DFT results

r2SCAN+D3(BJ) predicts that a nanosheet of indium aluminum sulfide (InAlS3) in Cm (2 layers) (remark: doubtful) has an electron affinity (EA) of 5.36 eV.

PBEsol gives the (010) surface of SiSn in Cm (4.2 Å film, hydrogen-capped) an electron affinity (EA) of 3.17 eV.